Simulation summary

When InPd₂Sb (Fm3̄m) is calculated with r2SCAN, from the Fermi surface, the mean free-carrier plasma frequency ωpl is 5.73 eV.
When LiSrNi2N2 (Amm2) is calculated with r2SCAN+rVV10, from the Fermi surface, the mean free-carrier plasma frequency ωpl is 5.05 eV.
We ran r2SCAN, from the Fermi surface on CoSi (P6̄2m) and found that its mean free-carrier plasma frequency ωpl is 5.33 eV.
When AuScGe (P6̄m2) is calculated with r2SCAN, from the Fermi surface, the mean free-carrier plasma frequency ωpl is 1.46 eV.
When Ga₂Ba₂I (P6₃/mmc) is calculated with r2SCAN+rVV10, from the Fermi surface, the mean free-carrier plasma frequency ωpl is 2.03 eV.
We ran r2SCAN, from the Fermi surface on Os₂CaSi₂ (I4/mmm) and found that its mean free-carrier plasma frequency ωpl is 3.50 eV.
When Sc4ZrRe2C7 (Cmmm) is calculated with r2SCAN+rVV10, from the Fermi surface, the mean free-carrier plasma frequency ωpl is 2.79 eV.
When ZrSc₃ (P6₃/mmc) is calculated with PBEsol, from the Fermi surface, the mean free-carrier plasma frequency ωpl is 2.93 eV.
We ran r2SCAN, from the Fermi surface on Bi₄NbTi₂Rb (C2/m) and found that its mean free-carrier plasma frequency ωpl is 2.16 eV.
When NaMo6Se2S6 (R-3) is calculated with r2SCAN, from the Fermi surface, the mean free-carrier plasma frequency ωpl is 1.44 eV.
We ran r2SCAN, from the Fermi surface on Cu₂Ca₃O₄Br₂ (I4/mmm) and found that its mean free-carrier plasma frequency ωpl is 3.00 eV.
We ran r2SCAN+rVV10, from the Fermi surface on Al₈C₃N₄ (R3̄m) and found that its mean free-carrier plasma frequency ωpl is 2.00 eV.
When Ga₂Ca₂I (P6₃/mmc) is calculated with r2SCAN, from the Fermi surface, the mean free-carrier plasma frequency ωpl is 2.09 eV.
We ran r2SCAN, from the Fermi surface on NiBaAsH (P4/nmm) and found that its mean free-carrier plasma frequency ωpl is 3.59 eV.
We ran r2SCAN, from the Fermi surface on ZrInSc₂N₂ (P6₃/mmc) and found that its mean free-carrier plasma frequency ωpl is 3.73 eV.
We ran r2SCAN, from the Fermi surface on Ni₂SrP₂ (I4/mmm) and found that its mean free-carrier plasma frequency ωpl is 4.89 eV.
We ran r2SCAN, from the Fermi surface on GaRu₂Pa (Fm3̄m) and found that its mean free-carrier plasma frequency ωpl is 2.03 eV.
We ran r2SCAN, from the Fermi surface on Zr₂HCl₂ (C2/m) and found that its mean free-carrier plasma frequency ωpl is 3.08 eV.
We ran r2SCAN+rVV10, from the Fermi surface on LiNaTe₂ (Pmma) and found that its mean free-carrier plasma frequency ωpl is 5.39 eV.
When SrN (C2/m) is calculated with r2SCAN, from the Fermi surface, the mean free-carrier plasma frequency ωpl is 1.30 eV.
When half-Heusler PbAuY is calculated with PBE, from the Fermi surface, the mean free-carrier plasma frequency ωpl is 0.61 eV.
We ran r2SCAN, from the Fermi surface on RuCoMgSc₅ (Cm) and found that its mean free-carrier plasma frequency ωpl is 1.47 eV.
We ran r2SCAN, from the Fermi surface on Rh₂CuSe₄ (Fd3̄m) and found that its mean free-carrier plasma frequency ωpl is 1.86 eV.
We ran r2SCAN+rVV10, from the Fermi surface on AgY (Cmcm) and found that its mean free-carrier plasma frequency ωpl is 3.60 eV.